At the ωB97X-D3(BJ) level, the reaction of GeH4 with Si2Cl6 to form GeH3SiCl3 and SiHCl3 in the gas phase shows a Ge-H distance (reacting bond in the first reactant) of 1.53 Å, a Ge-H Mayer bond order (reacting bond in the first reactant) of 0.96, a Hirshfeld charge on the Ge in the first reactant of 0.24 e, a Si-Si distance (reacting bond in the second reactant) of 2.31 Å, a Si-Si Mayer bond order (reacting bond in the second reactant) of 0.90 and a Hirshfeld charge on the Si at the reaction site in the second reactant of 0.24 e.